Simulation summary

ScTaFeCo (P4mm), (110) surface, 4.3 Å film | DFT (r2SCAN) (remark: doubtful) | work function 3.97 eV
(1 1 0) CaB₆ surface (Pm-3m), 11.7 Å slab | DFT (PBEsol) | work function 5.10 eV [experiment: CaB6 (Pm-3m): work function 2.86 eV (Richardson constant 2.6 A/cm2K2)]
Ta2N (P-3m1), (10-10) surface, 13.4 Å film | DFT (LDA) | work function 4.25 eV
W3Re (R-3m), (0001) surface, 5.4 Å film | revPBE | work function 4.19 eV
(0 0 1) Hf₃S₄ surface (C2/m), 11.2 Å slab | DFT (PBEsol) | work function 3.72 eV
Ti₃ZrTe₄P₂, neutral missing Ti atom (site 3 of 3) in a sheet, periodic cell with 20 atoms | DFT (PBEsol) (remark: doubtful) | work function 4.93 eV
(1 1 1) fcc Ni surface, 22.3 Å slab | DFT (PBE) | work function 5.04 eV [experiment: work function 5.22 eV (fcc, single crystal, (111) face, thermionic emission)]
MgO, (110)-oriented film, about 8 Å thick, with nickel in place of the outermost magnesium | DFT (LDA) | work function 5.41 eV
(11-20) Ag surface (R-3m), 5.7 Å slab | DFT (r2SCAN) | work function 4.10 eV [experiment: Ag (fcc, Fm-3m): work function 4.26 eV]
C49 TiSi2 (Cmcm), (001) surface, 7.2 Å film | DFT (PBE) | work function 4.43 eV [experiment: TiSi2 (Fddd): work function 3.95 eV]
(1 0 0) AuZnGe₂ surface (Pmn2₁), 8.0 Å slab | DFT (PBEsol) | work function 4.62 eV
NiAs-type NiBi (P63/mmc), (11-20) surface, 6.2 Å film | DFT (PBEsol) | work function 4.41 eV